Computed values

When Be3P2 (P63/mmc, No. 194) is calculated with diffusion Monte Carlo on cohesion (with LDA's fixed nodes), the DMC atomization energy per atom is 3.59 eV/atom.
When LiAlB4C4 (C2/m) is calculated with diffusion Monte Carlo on cohesion (with LDA's fixed nodes), the DMC atomization energy per atom is 6.14 eV/atom.